crystal  symmetry  method  DOS near EF (about ±0.4 eV) [states/eV per atom]
TaMo₃  P4/mmm, No. 123  optPBE-vdW  0.558